NbSiAs (space group P4/nmm), +2% (001) biaxial strain by MACE-MPA-0 (machine-learned potential) -> energy difference ΔE with respect to the unstrained lattice 15.50 meV per atom, mean in-plane stress σ∥ (positive = tensile) 7.529 GPa